{"compound": "[1-210](30-31) STGB of hcp Ru", "method": "r2SCAN", "remark": "not checked against measurements; a lower structure may exist; may depend on the cell's size", "ideal work of separation [J/m^2]": 4.86}